Calculated properties

Within DFT (PBEsol), tetragonal Si2C (I-4m2) is found to have a density of states within about 0.2 eV of the Fermi level of 0.219 states/eV per atom, a Drude plasma energy (mean over directions) of 4.320 eV, a Drude plasma energy (in the basal plane) of 5.124 eV, a Drude plasma energy (along c) of 1.867 eV, a resistivity times mean free path, ρλ (mean over directions) of 19.19 10⁻¹⁶ Ω m² and a resistivity times mean free path, ρλ (in the basal plane) of 13.81 10⁻¹⁶ Ω m². tetragonal Y2O2Te (I4/mmm) (under uniaxial strain of +1.6% in the [100] direction, other dimensions fixed) was studied in SevenNet-l3i5 (machine-learned potential), where its energy relative to the unstrained cell equals 2.328 meV/atom and its uniaxial stress, positive in tension equals 2.352 GPa.